Compound  Symmetry  Method  Surface energy σ [J m-2]
Ga<sub>2</sub>Te<sub>5</sub> (101) surface  I4/m, #87  r2SCAN+rVV10  0.43